First-principles data

Crystal; Space group; Case; Functional; Result; measured
Ba2BiScO5; Ima2; -; r2SCAN; calculated VBM–CBM gap 1.75 eV; -
Y₂Al₅C₅; P6̄m2; -; r2SCAN; formation energy -0.34 eV atom⁻¹; -
AuInGa; F4̄3m; -; r2SCAN+rVV10; net magnetization 0.00 μ_B/atom; -
CdZnSiO₄; I2₁2₁2₁; -; PBEsol; formation energy -1.95 eV atom⁻¹; -
CuS; F4̄3m; -; r2SCAN; "crystallographic density D_x 4.61 g/cm3; cohesive energy (E_coh) 3.70 eV atom⁻¹; total DOS at the Fermi energy 0.824 per eV per atom"; "CuS (P63/mmc): cohesive energy 668 kJ/mol (heats of formation); CuS (covellite, P63/mmc): density 4.7 g/cm³ (specific gravity of mineral)"
RhCu₂Be₂; P4/mmm; -; r2SCAN; "crystallographic density D_x 7.91 g/cm3; decomposition energy ΔE_d (compound minus competing phases) 53 meV per atom; cohesive energy (E_coh) 4.48 eV atom⁻¹; total DOS at the Fermi energy 0.27 per eV per atom"; -
BaHf(BO3)2; R-3; ion: Bi3+, site: Hf; r2SCAN with spin-orbit coupling, ΔSCF scaled to measurement; E_abs(Bi³⁺, A band) 4.25 eV; -
LiGaSi2N4; I-4; -; r2SCAN; net magnetization 0.00 μ_B/atom; -
BaNi₂Zn; R3̄m; (0001) facet; PET-MAD (on structures that it relaxed, not DFT); "activation energy for dissociative chemisorption of NH₃(g) (ML potential energies and geometries) 0.00 eV; energy barrier for NH₃(ads) dissociation from a machine learning force field (MLFF), with structures optimised by the same model 0.64 eV"; -
GeSi alloy (Si fraction: 10%, dopant: Ga, doping level: 10^19.5/cm³, growth temperature: 600 °C); -; -; our DFT code (r2SCAN); "log10 hole carrier concentration (cm-3) 19.50; acceptor binding energy 0.0116 eV; log₁₀(solubility/cm⁻³) 20.71; supersaturation of the dopant -0.582 eV"; -
Na₃Ca₂BiO₆; Fddd; -; r2SCAN+rVV10; "crystallographic density D_x 4.77 g/cm3; decomposition energy ΔE_d (compound minus competing phases) -30 meV per atom; cohesive energy (E_coh) 4.46 eV atom⁻¹"; -
NiV2S4; C2/m; (11-2) surface; learned potential, on a structure that it relaxed and DFT didn't; "E_ads(H) (MLIP relaxation and energy) -0.08 eV; energy of adsorption of OH from a machine-learning force field (MLFF) at the MLFF-relaxed geometry -0.08 eV; adsorption energy difference E_ads(H) − E_ads(OH) from MLIP relaxations 0.00 eV"; -
H–Si–NH–Si–Cl dimers; -; -; Quantum ESPRESSO (PBE, equivalent core); Si 2p XPS shift of the right-hand atom 1.47 eV; -
K₄Li₂BiSb; Pmma; (010) facet; r2SCAN+rVV10; "CBM depth below vacuum (semi-local functional) 1.40 eV; semilocal IP 2.63 eV"; -
YCoC; P42/mmc; -; r2SCAN+rVV10; volume 15.2 Å³ per atom; -
Ti5Ga3; P63/mcm; -; r2SCAN; net magnetization 0.22 μ_B/atom; -